According to r2SCAN+rVV10, PaSc<sub>3</sub>Tl<sub>3</sub>S<sub>8</sub> (R-3m) has a mean Bader charge (Tl) of 0.63 e, a mean Bader charge (Sc) of 1.87 e, a mean Bader charge (Pa) of 2.22 e and a mean Bader charge (S) of -1.21 e.
At the r2SCAN meta-GGA level, K<sub>2</sub>RbGeF<sub>8</sub> (P2/m) shows an electrons per atom (filled shells, Ge 4p) of 0.7, a band centre from the valence band top (filled shells, Ge 4p) of -3.60 eV, an electrons per atom (filled shells, F 2p) of 5.6 and a band centre from the valence band top (filled shells, F 2p) of -1.38 eV.
At the r2SCAN meta-GGA level, Zn<sub>2</sub>CuFe (R-3m) shows a volume of 12.6 Å³/atom.
According to r2SCAN meta-GGA, GaCu<sub>2</sub>LaCa<sub>2</sub>O<sub>7</sub> (P1) has an effective density of valence states at 300 K of 3.8e+19 per cm³, a distance to the next valence band of its spin of 0.35 eV and a distance to the valence top of the other spin of 0.00 eV.